DFT results

r2SCAN+rVV10 run on α-cristobalite SiO2(101) with 4.9 single silanols per nm², reaction O-SiH2(SiH3)* + H2O → O-SiH2(OH)* + SiH4 (co-reactant's ligand exchange; following O-H* + Si3H8 → O-SiH2(SiH3)* + SiH4; the grafted Si is bonded to one O of the surface), 1.63 nm² cell finished: highest occupied level of the slab (before the step, relative to vacuum) = -7.14 eV, lowest unoccupied level of the slab (before the step, relative to vacuum) = -1.45 eV, change in the cell's outward dipole (at the transition state, from the surface before the step) = -0.26 e Å
r2SCAN+rVV10 run on dimerized Si0.5Ge0.5(100) with OH at the Si end and H at the Ge end of each dimer, on alternating sides of the row, etch step (*Ge)2(*GeH)Si(OH) + HBr(g) → (*Ge)2SiBr(OH) + *GeH2 (HBr breaking the Si-Ge dimer bond), at the Si that starts bonded to O at 1.66, Ge at 2.39, Ge at 2.39 and Ge at 2.46 Å, whose 2.46 Å bond breaks, 1.22 nm² cell (remark: its k-points omit Γ, so the gap may be too wide; one random arrangement of the alloy) finished: highest occupied level of the slab (before the step, relative to vacuum) = -4.72 eV, lowest unoccupied level of the slab (before the step, relative to vacuum) = -3.23 eV, highest occupied level of the slab (after the step, with any gaseous product gone, relative to vacuum) = -4.92 eV, lowest unoccupied level of the slab (after the step, with any gaseous product gone, relative to vacuum) = -3.40 eV
r2SCAN+rVV10 run on hydroxylated α-Al2O3(0001) (15.3 bridging OH nm⁻²), reaction O-H* + O-Al(OiPr)2* → (O)2Al(OiPr)* + iPrOH (later ligand exchange; following O-H* + Al(OiPr)3 → O-Al(OiPr)2* + iPrOH; the grafted Al is bonded to one O and two OH of the surface), 1.37 nm² cell finished: highest occupied level of the slab (before the step, relative to vacuum) = -5.58 eV, lowest unoccupied level of the slab (before the step, relative to vacuum) = -0.78 eV, change in the cell's outward dipole (at the transition state, from the surface before the step) = 0.25 e Å